Relaxed structures from a DFT study of Ti at the coincidence interface of Cu(111) with Al-terminated wurtzite AlN(0001)

They can include metastable forms and reference structures, such as a clean host or a free molecule. Learned potentials proposed many of the starting structures, and made any amorphous part.

A periodic cell (Al36Cu90N36Ti), relaxed in r2SCAN with the first 31 atoms held:
163
Lattice="8.849 2.1896 0 -6.3207 6.5687 0 0 0 24.834" pbc="T T T"
Al -0.415 1.695 21.163
Al 2.532 2.424 21.188
Al 5.483 3.158 21.188
Al -2.521 3.887 21.188
Al 0.422 4.62 21.188
Al 3.372 5.347 21.188
Al -4.635 6.074 21.163
Al -1.684 6.802 21.188
Al 1.267 7.54 21.163
N 2.532 8.752 21.696
N -2.098 2.185 21.773
N 0.848 2.913 21.769
N 1.684 5.836 21.773
N 4.638 6.561 21.769
N -3.369 7.286 21.773
N -0.419 8.024 21.769
N 3.796 3.643 21.854
N -1.261 5.103 21.875
Cu 6.308 2.039 23.657
Cu -1.423 2.164 23.677
Cu 3.806 2.225 23.672
Cu 1.15 2.269 23.657
Cu 2.563 4.343 23.672
Cu 5.019 4.361 23.672
Cu 1.365 6.432 23.677
Cu 3.929 6.621 23.657
Cu -3.725 6.712 23.677
Cu 2.532 8.752 23.653
Cu -0.07 4.348 23.751
Cu -2.51 4.449 23.751
Cu -1.202 6.512 23.751
Cu 5.042 1.443 0.9
Cu -0.021 1.454 0.853
Cu 2.503 1.487 0.882
Cu -1.271 3.618 0.936
Cu 3.796 3.641 0.906
Cu 6.308 3.598 0.882
Cu 1.269 3.661 0.899
Cu 0.028 5.833 0.936
Cu 2.576 5.837 0.882
Cu 5.077 5.819 0.899
Cu -5.04 5.85 0.853
Cu -2.539 5.852 0.936
Cu 1.277 7.998 0.853
Cu 1.26 0.718 2.941
Cu 7.587 2.896 2.939
Cu 2.537 7.287 2.94
Cu -2.529 2.895 2.972
Cu 0.006 2.901 2.967
Cu 2.531 2.906 2.968
Cu 5.057 2.904 2.967
Cu -3.794 5.091 2.967
Cu -1.262 5.093 2.981
Cu 1.276 5.096 2.971
Cu 3.797 5.094 2.966
Cu -2.532 7.29 2.974
Cu 0.002 7.288 2.968
Cu -1.268 2.161 5.008
Cu 1.264 2.172 5.023
Cu 3.793 2.172 5.03
Cu 6.318 2.17 5.024
Cu -2.53 4.361 5.035
Cu 0 4.359 5.035
Cu 2.528 4.359 5.029
Cu 5.053 4.362 5.029
Cu -3.8 6.557 5.009
Cu -1.264 6.55 5.036
Cu 1.272 6.552 5.01
Cu 3.793 6.55 5.024
Cu 2.527 8.74 5.005
Cu -0.006 1.437 7.07
Cu 2.526 1.446 7.083
Cu 5.051 1.434 7.1
Cu -1.271 3.616 7.094
Cu 1.259 3.63 7.1
Cu 3.788 3.627 7.089
Cu 6.308 3.625 7.082
Cu -5.06 5.821 7.07
Cu -2.54 5.825 7.095
Cu 0.007 5.818 7.094
Cu 2.533 5.812 7.082
Cu 5.057 5.817 7.102
Cu 1.262 8.005 7.068
Cu 1.275 0.692 9.114
Cu 7.586 2.917 9.112
Cu 2.503 7.27 9.111
Cu -2.545 2.859 9.176
Cu 0.042 2.88 9.155
Cu 2.532 2.913 9.158
Cu 5.032 2.894 9.158
Cu -3.835 5.053 9.157
Cu 1.297 5.094 9.174
Cu 3.797 5.068 9.158
Cu -2.561 7.303 9.176
Cu -0.014 7.322 9.155
Ti -1.27 5.086 9.277
Cu 2.523 8.732 11.125
Cu 1.276 2.139 11.216
Cu -1.25 2.169 11.204
Cu 6.328 2.193 11.21
Cu -3.803 6.523 11.209
Cu 3.756 6.54 11.215
Cu 1.243 6.557 11.202
Cu 3.796 2.167 11.297
Cu 2.518 4.346 11.297
Cu 5.047 4.362 11.295
Cu -2.559 4.325 11.389
Cu 0.034 4.345 11.384
Cu -1.28 6.585 11.386
Al 2.962 0.744 13.591
Al 0.848 2.908 13.6
Al 3.795 3.642 13.588
Al 6.721 4.37 13.592
Al -1.261 5.101 13.628
Al 1.702 5.814 13.59
Al 4.633 6.564 13.601
Al -0.416 8.024 13.6
Al 2.531 8.753 13.617
N -0.431 1.7 14.244
N -2.529 3.888 14.25
N 0.424 4.612 14.25
N -4.624 6.085 14.245
N -1.679 6.805 14.249
N 1.271 7.523 14.243
N 2.532 2.43 14.262
N 5.476 3.154 14.261
N 3.378 5.343 14.261
Al -0.423 1.698 16.152
Al 2.534 2.427 16.157
Al 5.479 3.158 16.157
Al -2.529 3.886 16.157
Al 0.426 4.612 16.156
Al 3.373 5.343 16.157
Al -4.628 6.078 16.153
Al -1.68 6.808 16.156
Al 1.268 7.53 16.152
N 0.847 2.912 16.768
N 3.795 3.643 16.773
N 6.741 4.376 16.769
N -1.261 5.102 16.763
N 1.687 5.827 16.769
N 4.637 6.562 16.768
N -3.363 7.293 16.769
N -0.418 8.023 16.767
N 2.531 8.752 16.756
Al -2.105 2.187 18.67
Al 0.848 2.913 18.67
Al 3.796 3.643 18.666
Al -1.261 5.103 18.662
Al 1.686 5.83 18.67
Al 4.638 6.561 18.67
Al -3.364 7.291 18.67
Al -0.42 8.024 18.669
Al 2.531 8.752 18.661
N -0.419 1.7 19.26
N 2.537 2.429 19.285
N 5.477 3.16 19.285
N -2.522 3.892 19.286
N 0.418 4.616 19.286
N 3.373 5.34 19.285
N -4.629 6.075 19.26
N -1.679 6.8 19.286
N 1.265 7.533 19.26

A periodic cell (Al36Cu90N36Ti), relaxed in r2SCAN with the first 31 atoms held:
163
Lattice="8.849 2.1896 0 -6.3207 6.5687 0 0 0 24.834" pbc="T T T"
Al -0.415 1.695 21.163
Al 2.532 2.424 21.188
Al 5.483 3.158 21.188
Al -2.521 3.887 21.188
Al 0.422 4.62 21.188
Al 3.372 5.347 21.188
Al -4.635 6.074 21.163
Al -1.684 6.802 21.188
Al 1.267 7.54 21.163
N 2.532 8.752 21.696
N -2.098 2.185 21.773
N 0.848 2.913 21.769
N 1.684 5.836 21.773
N 4.638 6.561 21.769
N -3.369 7.286 21.773
N -0.419 8.024 21.769
N 3.796 3.643 21.854
N -1.261 5.103 21.875
Cu 6.308 2.039 23.657
Cu -1.423 2.164 23.677
Cu 3.806 2.225 23.672
Cu 1.15 2.269 23.657
Cu 2.563 4.343 23.672
Cu 5.019 4.361 23.672
Cu 1.365 6.432 23.677
Cu 3.929 6.621 23.657
Cu -3.725 6.712 23.677
Cu 2.532 8.752 23.653
Cu -0.07 4.348 23.751
Cu -2.51 4.449 23.751
Cu -1.202 6.512 23.751
Cu -0.035 1.45 0.852
Cu 5.022 1.441 0.899
Cu 2.481 1.485 0.881
Cu -1.293 3.62 0.932
Cu 3.777 3.638 0.904
Cu 6.288 3.591 0.877
Cu 1.252 3.659 0.9
Cu -5.062 5.848 0.856
Cu -2.558 5.848 0.936
Cu 0.008 5.83 0.936
Cu 2.557 5.837 0.885
Cu 5.056 5.818 0.899
Cu 1.259 7.997 0.855
Cu 1.228 0.71 2.949
Cu 7.557 2.897 2.938
Cu -2.567 2.884 2.962
Cu -0.034 2.9 2.957
Cu 2.494 2.902 2.965
Cu 5.021 2.897 2.965
Cu -3.832 5.085 2.965
Cu -1.299 5.088 2.982
Cu 1.239 5.091 2.975
Cu 3.761 5.09 2.965
Cu -2.569 7.284 2.973
Cu -0.034 7.283 2.966
Cu 2.495 7.281 2.95
Cu -1.317 2.165 5.016
Cu 1.205 2.169 5.004
Cu 3.741 2.165 5.024
Cu 6.278 2.169 5.007
Cu -2.587 4.341 5.019
Cu 2.473 4.349 5.028
Cu -0.057 4.354 5.038
Cu 4.997 4.352 5.027
Cu -3.844 6.541 5.021
Cu -1.317 6.541 5.036
Cu 1.208 6.542 5.028
Cu 3.736 6.54 5.025
Cu 2.479 8.733 5.013
Cu -0.073 1.436 7.069
Cu 2.452 1.436 7.068
Cu 4.996 1.434 7.079
Cu -1.345 3.615 7.1
Cu 1.187 3.623 7.09
Cu 3.716 3.614 7.089
Cu 6.247 3.625 7.072
Cu -5.119 5.805 7.085
Cu -2.601 5.789 7.094
Cu -0.08 5.804 7.116
Cu 2.452 5.8 7.086
Cu 4.976 5.799 7.097
Cu 1.199 7.997 7.071
Cu 1.142 0.67 9.121
Cu -0.077 2.878 9.143
Cu 2.416 2.91 9.149
Cu 4.958 2.936 9.142
Cu 7.472 2.897 9.105
Cu 2.445 7.244 9.122
Cu -2.614 2.9 9.163
Cu -3.89 5.023 9.18
Cu -1.318 5.052 9.211
Cu 1.174 5.084 9.179
Cu 3.684 5.055 9.162
Ti -2.625 7.26 9.242
Cu -0.062 7.281 9.154
Cu 2.398 8.713 11.131
Cu 1.168 2.131 11.185
Cu -1.351 2.151 11.192
Cu 6.213 2.169 11.183
Cu 1.133 6.54 11.236
Cu 3.646 6.525 11.237
Cu 3.684 2.188 11.326
Cu -2.635 4.338 11.316
Cu -0.092 4.33 11.322
Cu 2.418 4.338 11.305
Cu 4.957 4.36 11.282
Cu -3.962 6.49 11.299
Cu -1.362 6.541 11.391
Al 2.995 0.746 13.625
Al 0.859 2.922 13.588
Al 3.813 3.662 13.587
Al -4.19 4.384 13.595
Al 6.741 4.375 13.597
Al -1.232 5.086 13.61
Al 1.711 5.818 13.601
Al -6.292 6.567 13.608
Al -0.382 8.012 13.603
N -0.409 1.703 14.24
N -4.598 6.093 14.247
N -1.649 6.799 14.25
N 2.55 2.438 14.251
N 5.496 3.148 14.25
N -2.512 3.889 14.255
N 0.448 4.611 14.27
N 3.398 5.359 14.259
N 1.299 7.53 14.252
Al -0.407 1.701 16.149
Al 2.547 2.432 16.154
Al 5.494 3.157 16.151
Al -2.515 3.888 16.157
Al 0.441 4.612 16.163
Al 3.388 5.351 16.156
Al -4.613 6.081 16.158
Al -1.661 6.805 16.158
Al 1.285 7.533 16.157
N -2.094 2.186 16.766
N 0.862 2.911 16.771
N 3.81 3.647 16.767
N -4.197 4.376 16.771
N -1.247 5.102 16.769
N 1.703 5.83 16.773
N -6.302 6.566 16.758
N -3.346 7.298 16.765
N -0.403 8.024 16.768
Al -2.097 2.187 18.667
Al 0.856 2.914 18.671
Al 3.804 3.645 18.663
Al -4.203 4.372 18.671
Al -1.253 5.103 18.665
Al 1.695 5.831 18.672
Al -6.31 6.565 18.663
Al -3.355 7.294 18.668
Al -0.412 8.025 18.669
N -0.413 1.702 19.261
N 2.546 2.43 19.285
N 5.484 3.162 19.285
N -2.515 3.892 19.287
N 0.426 4.617 19.287
N 3.381 5.341 19.286
N -4.62 6.077 19.26
N -1.672 6.801 19.286
N 1.272 7.535 19.261

A periodic cell (Al36Cu90N36Ti), relaxed in r2SCAN with the first 31 atoms held:
163
Lattice="8.849 2.1896 0 -6.3207 6.5687 0 0 0 24.834" pbc="T T T"
Al -0.415 1.695 21.163
Al 2.532 2.424 21.188
Al 5.483 3.158 21.188
Al -2.521 3.887 21.188
Al 0.422 4.62 21.188
Al 3.372 5.347 21.188
Al -4.635 6.074 21.163
Al -1.684 6.802 21.188
Al 1.267 7.54 21.163
N 2.532 8.752 21.696
N -2.098 2.185 21.773
N 0.848 2.913 21.769
N 1.684 5.836 21.773
N 4.638 6.561 21.769
N -3.369 7.286 21.773
N -0.419 8.024 21.769
N 3.796 3.643 21.854
N -1.261 5.103 21.875
Cu 6.308 2.039 23.657
Cu -1.423 2.164 23.677
Cu 3.806 2.225 23.672
Cu 1.15 2.269 23.657
Cu 2.563 4.343 23.672
Cu 5.019 4.361 23.672
Cu 1.365 6.432 23.677
Cu 3.929 6.621 23.657
Cu -3.725 6.712 23.677
Cu 2.532 8.752 23.653
Cu -0.07 4.348 23.751
Cu -2.51 4.449 23.751
Cu -1.202 6.512 23.751
Cu 0.006 1.447 0.856
Cu 5.067 1.441 0.903
Cu 2.525 1.484 0.882
Cu -1.248 3.615 0.937
Cu 3.82 3.637 0.904
Cu 6.335 3.593 0.882
Cu 1.293 3.659 0.898
Cu -2.512 5.848 0.937
Cu 0.052 5.829 0.934
Cu 2.601 5.833 0.876
Cu 5.104 5.816 0.896
Cu -5.019 5.85 0.852
Cu 1.302 7.999 0.855
Cu 1.31 0.707 2.949
Cu 7.634 2.894 2.948
Cu 2.577 7.274 2.937
Cu -2.482 2.889 2.974
Cu 0.053 2.894 2.965
Cu 2.578 2.9 2.963
Cu 5.105 2.897 2.966
Cu -3.751 5.087 2.96
Cu -1.214 5.088 2.981
Cu 1.322 5.089 2.972
Cu 3.85 5.089 2.956
Cu -2.484 7.284 2.975
Cu 0.049 7.283 2.969
Cu -1.198 2.163 5.022
Cu 1.335 2.159 5.015
Cu 3.865 2.165 5.027
Cu 6.389 2.165 5.026
Cu 0.068 4.35 5.034
Cu -2.47 4.36 5.021
Cu 2.608 4.352 5.01
Cu 5.125 4.354 5.031
Cu -6.256 6.528 4.995
Cu -3.724 6.544 5.023
Cu -1.196 6.541 5.041
Cu 1.329 6.535 5.026
Cu 3.857 6.54 5.015
Cu 0.085 1.416 7.06
Cu 2.619 1.433 7.084
Cu 5.143 1.428 7.096
Cu -1.194 3.626 7.095
Cu 1.368 3.618 7.073
Cu 3.889 3.615 7.087
Cu 6.408 3.623 7.095
Cu -4.969 5.8 7.067
Cu -2.444 5.812 7.105
Cu 0.083 5.792 7.117
Cu 2.619 5.796 7.075
Cu 5.14 5.809 7.089
Cu 1.343 7.985 7.072
Cu 1.422 0.668 9.114
Cu 7.686 2.852 9.123
Cu -3.678 5.042 9.15
Cu 3.885 5.061 9.142
Cu 2.641 7.266 9.105
Cu -2.457 2.858 9.18
Ti 0.123 2.892 9.225
Cu 2.683 2.892 9.157
Cu 5.174 2.88 9.162
Cu -1.193 5.095 9.218
Cu 1.374 5.109 9.168
Cu -2.419 7.279 9.17
Cu 0.083 7.255 9.161
Cu -6.188 6.519 11.124
Cu 6.46 2.161 11.226
Cu 2.643 4.323 11.249
Cu -3.657 6.486 11.213
Cu 1.386 6.548 11.204
Cu 3.895 6.516 11.182
Cu -1.129 2.107 11.303
Cu 1.447 2.088 11.274
Cu 3.934 2.127 11.3
Cu -2.409 4.31 11.315
Cu 5.173 4.332 11.3
Cu -1.129 6.529 11.321
Cu 0.146 4.353 11.385
Al 2.931 0.747 13.588
Al 8.814 2.18 13.613
Al 0.797 2.912 13.621
Al 3.766 3.643 13.577
Al 6.675 4.371 13.616
Al -1.292 5.117 13.605
Al 1.67 5.823 13.594
Al 4.625 6.577 13.596
Al -0.448 8.018 13.601
N -0.469 1.697 14.248
N 0.394 4.618 14.248
N 3.358 5.351 14.243
N -4.657 6.089 14.243
N 2.49 2.439 14.252
N 5.436 3.146 14.269
N -2.55 3.896 14.259
N -1.714 6.813 14.259
N 1.238 7.526 14.253
Al 3.356 5.347 16.147
Al -0.448 1.698 16.159
Al 2.508 2.43 16.154
Al 5.453 3.155 16.162
Al -2.547 3.892 16.159
Al 0.403 4.617 16.156
Al -4.65 6.081 16.15
Al -1.702 6.811 16.157
Al 1.245 7.534 16.156
N 2.934 0.729 16.768
N 5.882 1.455 16.774
N 8.832 2.185 16.759
N 0.823 2.915 16.766
N 3.77 3.646 16.77
N 6.717 4.377 16.77
N -1.28 5.106 16.768
N 1.67 5.829 16.765
N 4.617 6.564 16.767
Al 0.836 2.915 18.669
Al 3.782 3.645 18.664
Al 6.731 4.378 18.671
Al -1.272 5.105 18.665
Al 1.677 5.831 18.668
Al 4.626 6.562 18.668
Al -3.376 7.293 18.669
Al -0.431 8.024 18.672
Al 2.521 8.753 18.663
N -0.43 1.702 19.26
N 2.526 2.43 19.285
N 5.464 3.162 19.286
N -2.533 3.893 19.287
N 0.409 4.617 19.286
N 3.363 5.342 19.286
N -4.638 6.076 19.261
N -1.691 6.802 19.288
N 1.254 7.533 19.26

A periodic cell (Al36Cu90N36Ti), relaxed in r2SCAN with the first 31 atoms held:
163
Lattice="8.849 2.1896 0 -6.3207 6.5687 0 0 0 24.834" pbc="T T T"
Al -0.415 1.695 21.163
Al 2.532 2.424 21.188
Al 5.483 3.158 21.188
Al -2.521 3.887 21.188
Al 0.422 4.62 21.188
Al 3.372 5.347 21.188
Al -4.635 6.074 21.163
Al -1.684 6.802 21.188
Al 1.267 7.54 21.163
N 2.532 8.752 21.696
N -2.098 2.185 21.773
N 0.848 2.913 21.769
N 1.684 5.836 21.773
N 4.638 6.561 21.769
N -3.369 7.286 21.773
N -0.419 8.024 21.769
N 3.796 3.643 21.854
N -1.261 5.103 21.875
Cu 6.308 2.039 23.657
Cu -1.423 2.164 23.677
Cu 3.806 2.225 23.672
Cu 1.15 2.269 23.657
Cu 2.563 4.343 23.672
Cu 5.019 4.361 23.672
Cu 1.365 6.432 23.677
Cu 3.929 6.621 23.657
Cu -3.725 6.712 23.677
Cu 2.532 8.752 23.653
Cu -0.07 4.348 23.751
Cu -2.51 4.449 23.751
Cu -1.202 6.512 23.751
Cu 0.001 1.465 0.855
Cu 2.528 1.502 0.883
Cu 5.066 1.458 0.901
Cu -1.248 3.633 0.939
Cu 6.334 3.611 0.885
Cu 1.292 3.675 0.9
Cu 3.818 3.657 0.905
Cu 0.053 5.848 0.935
Cu 5.099 5.831 0.902
Cu -5.018 5.865 0.854
Cu -2.513 5.868 0.934
Cu 2.603 5.851 0.877
Cu 1.301 8.018 0.857
Cu 1.308 0.745 2.943
Cu 2.58 7.313 2.941
Cu -2.482 2.925 2.976
Cu 0.052 2.929 2.967
Cu 2.575 2.935 2.968
Cu 5.103 2.933 2.964
Cu 7.635 2.931 2.954
Cu -3.745 5.121 2.961
Cu -1.215 5.125 2.98
Cu 1.324 5.127 2.971
Cu 3.843 5.123 2.97
Cu -2.485 7.32 2.977
Cu 0.049 7.32 2.967
Cu 0.067 0.016 5.007
Cu -1.198 2.212 5.028
Cu 1.334 2.209 5.024
Cu 3.866 2.215 5.03
Cu 6.387 2.218 5.027
Cu -2.46 4.404 5.035
Cu 0.069 4.4 5.029
Cu 2.598 4.398 5.028
Cu 5.122 4.401 5.031
Cu -3.729 6.596 5.017
Cu -1.193 6.596 5.037
Cu 1.333 6.591 5.022
Cu 3.866 6.595 5.013
Cu 0.081 1.483 7.068
Cu 2.621 1.5 7.087
Cu 5.144 1.496 7.104
Cu -1.178 3.684 7.102
Cu 1.351 3.679 7.087
Cu 3.88 3.682 7.096
Cu 6.402 3.688 7.098
Cu -4.966 5.872 7.077
Cu -2.444 5.882 7.088
Cu 0.086 5.869 7.095
Cu 2.628 5.87 7.064
Cu 5.15 5.872 7.095
Cu 1.343 8.058 7.082
Cu 1.38 0.777 9.115
Cu 0.113 2.955 9.148
Cu 7.68 2.96 9.129
Cu -3.678 5.146 9.142
Cu 3.912 5.147 9.141
Cu 1.39 5.157 9.135
Cu 2.632 7.339 9.109
Cu -2.409 2.966 9.186
Cu 2.634 2.976 9.166
Cu 5.157 2.97 9.164
Cu -1.168 5.158 9.179
Cu 0.09 7.327 9.171
Cu -2.422 7.354 9.165
Cu 0.143 0.071 11.134
Cu 1.434 2.205 11.244
Cu 6.438 2.232 11.221
Cu -3.665 6.583 11.195
Cu 3.895 6.634 11.181
Cu 1.399 6.687 11.232
Cu -1.106 2.198 11.261
Cu 3.909 2.256 11.284
Cu -2.431 4.406 11.333
Cu 5.215 4.431 11.284
Ti 0.176 4.453 11.306
Cu 2.716 4.466 11.281
Cu -1.19 6.642 11.349
Al 2.93 0.731 13.604
Al 0.813 2.829 13.603
Al 3.765 3.626 13.586
Al 6.714 4.372 13.603
Al -1.36 5.115 13.614
Al 1.681 5.808 13.566
Al 4.612 6.543 13.606
Al -0.449 7.991 13.601
Al 2.487 8.72 13.626
N 0.368 4.579 14.127
N 5.456 3.139 14.242
N -4.657 6.066 14.245
N -0.465 1.657 14.277
N 2.506 2.414 14.27
N -2.572 3.869 14.284
N 3.348 5.327 14.256
N -1.723 6.808 14.284
N 1.235 7.497 14.257
Al 5.46 3.145 16.148
Al 0.395 4.596 16.103
Al -0.449 1.676 16.169
Al 2.513 2.413 16.161
Al -2.558 3.872 16.17
Al 3.352 5.33 16.151
Al -4.652 6.064 16.157
Al -1.707 6.802 16.17
Al 1.243 7.517 16.157
N 1.655 5.802 16.747
N 0.821 2.908 16.75
N 3.777 3.63 16.768
N 6.717 4.361 16.777
N -1.275 5.089 16.752
N 4.609 6.55 16.777
N -3.392 7.281 16.78
N -0.439 8.015 16.773
N 2.51 8.732 16.768
Al 0.834 2.912 18.661
Al 3.784 3.636 18.663
Al 6.73 4.368 18.674
Al -1.269 5.095 18.657
Al 1.67 5.817 18.658
Al 4.623 6.553 18.674
Al -3.379 7.284 18.676
Al -0.432 8.018 18.672
Al 2.52 8.742 18.668
N -0.428 1.695 19.258
N 2.524 2.425 19.283
N 5.464 3.154 19.289
N -2.532 3.887 19.284
N 0.406 4.609 19.286
N 3.358 5.332 19.283
N -4.64 6.067 19.266
N -1.69 6.792 19.284
N 1.253 7.521 19.258

A periodic cell (Al36Cu90N36Ti), relaxed in r2SCAN with the first 31 atoms held:
163
Lattice="8.849 2.1896 0 -6.3207 6.5687 0 0 0 24.834" pbc="T T T"
Al -0.415 1.695 21.163
Al 2.532 2.424 21.188
Al 5.483 3.158 21.188
Al -2.521 3.887 21.188
Al 0.422 4.62 21.188
Al 3.372 5.347 21.188
Al -4.635 6.074 21.163
Al -1.684 6.802 21.188
Al 1.267 7.54 21.163
N 2.532 8.752 21.696
N -2.098 2.185 21.773
N 0.848 2.913 21.769
N 1.684 5.836 21.773
N 4.638 6.561 21.769
N -3.369 7.286 21.773
N -0.419 8.024 21.769
N 3.796 3.643 21.854
N -1.261 5.103 21.875
Cu 6.308 2.039 23.657
Cu -1.423 2.164 23.677
Cu 3.806 2.225 23.672
Cu 1.15 2.269 23.657
Cu 2.563 4.343 23.672
Cu 5.019 4.361 23.672
Cu 1.365 6.432 23.677
Cu 3.929 6.621 23.657
Cu -3.725 6.712 23.677
Cu 2.532 8.752 23.653
Cu -0.07 4.348 23.751
Cu -2.51 4.449 23.751
Cu -1.202 6.512 23.751
Cu -0.014 1.448 0.855
Cu 5.044 1.44 0.899
Cu 2.505 1.482 0.882
Cu -1.266 3.616 0.931
Cu 3.799 3.638 0.903
Cu 6.312 3.591 0.881
Cu 1.272 3.657 0.899
Cu -5.041 5.847 0.854
Cu 0.031 5.829 0.935
Cu 2.58 5.834 0.88
Cu 5.079 5.811 0.895
Cu -2.539 5.851 0.932
Cu 1.282 7.997 0.856
Cu 1.269 0.705 2.946
Cu 7.596 2.893 2.947
Cu 2.538 7.277 2.947
Cu -2.517 2.888 2.962
Cu 0.013 2.893 2.965
Cu 2.537 2.897 2.962
Cu 5.066 2.895 2.961
Cu -3.79 5.077 2.955
Cu -1.26 5.089 2.972
Cu 1.281 5.089 2.97
Cu 3.803 5.085 2.963
Cu -2.525 7.281 2.973
Cu 0.009 7.281 2.966
Cu -1.252 2.162 5.023
Cu 1.276 2.155 5.014
Cu 3.806 2.159 5.02
Cu 6.331 2.163 5.02
Cu -2.52 4.349 5.029
Cu 2.537 4.344 5.019
Cu 0 4.353 5.019
Cu 5.073 4.354 5.009
Cu -3.783 6.525 5.005
Cu -1.256 6.54 5.036
Cu 1.269 6.535 5.024
Cu 3.797 6.532 5.018
Cu 2.538 8.726 5.011
Cu 0.017 1.426 7.076
Cu 2.545 1.409 7.064
Cu 5.063 1.427 7.093
Cu -1.259 3.619 7.104
Cu 1.266 3.615 7.075
Cu 3.814 3.616 7.065
Cu 6.336 3.62 7.078
Cu -5.046 5.788 7.069
Cu -2.516 5.795 7.101
Cu 0.001 5.801 7.104
Cu 2.533 5.786 7.08
Cu 5.07 5.8 7.085
Cu 1.269 7.989 7.073
Cu 1.282 0.643 9.114
Cu 5.101 2.897 9.142
Cu 7.606 2.874 9.114
Cu 3.802 5.096 9.139
Cu 2.523 7.233 9.111
Cu -2.537 2.881 9.166
Cu -0.016 2.857 9.154
Ti 2.551 2.875 9.229
Cu -1.249 5.045 9.211
Cu -3.767 5.065 9.153
Cu 1.242 5.079 9.163
Cu -2.474 7.232 9.164
Cu 0 7.268 9.155
Cu 2.53 8.696 11.131
Cu -1.256 2.126 11.218
Cu 6.342 2.143 11.2
Cu -3.781 6.502 11.216
Cu 1.273 6.526 11.213
Cu 3.787 6.529 11.2
Cu 1.237 2.067 11.264
Cu 3.851 2.109 11.331
Cu -2.525 4.313 11.333
Cu 0.021 4.308 11.314
Cu 5.055 4.331 11.265
Cu 2.53 4.361 11.327
Cu -1.24 6.511 11.322
Al -0.004 0.014 13.616
Al 2.959 0.735 13.607
Al 0.825 2.929 13.625
Al 3.795 3.648 13.601
Al -4.207 4.389 13.592
Al 6.718 4.384 13.596
Al -1.263 5.108 13.597
Al 1.694 5.833 13.602
Al -0.432 8.015 13.594
N 2.521 2.436 14.249
N -4.636 6.089 14.249
N 1.263 7.542 14.243
N -0.44 1.712 14.26
N 5.474 3.155 14.255
N -2.531 3.898 14.253
N 0.42 4.629 14.262
N 3.379 5.353 14.252
N -1.686 6.804 14.266
Al -0.429 1.704 16.163
Al 2.528 2.43 16.156
Al 5.477 3.16 16.156
Al -2.531 3.893 16.155
Al 0.42 4.622 16.161
Al 3.372 5.351 16.155
Al -4.634 6.082 16.156
Al -1.683 6.809 16.161
Al 1.262 7.54 16.151
N 2.952 0.73 16.769
N 5.898 1.459 16.771
N 0.844 2.918 16.769
N 3.791 3.647 16.766
N 6.735 4.381 16.772
N -1.265 5.105 16.773
N 1.687 5.836 16.767
N 4.634 6.566 16.769
N 2.527 8.757 16.761
Al 0.847 2.917 18.671
Al 3.793 3.646 18.663
Al 6.741 4.379 18.671
Al -1.263 5.105 18.667
Al 1.685 5.834 18.669
Al 4.636 6.563 18.67
Al -3.367 7.295 18.67
Al -0.422 8.026 18.671
Al 2.529 8.754 18.664
N -0.421 1.704 19.26
N 2.536 2.432 19.285
N 5.473 3.163 19.286
N -2.525 3.894 19.289
N 0.418 4.619 19.287
N 3.372 5.342 19.285
N -4.63 6.077 19.261
N -1.681 6.803 19.287
N 1.262 7.535 19.262
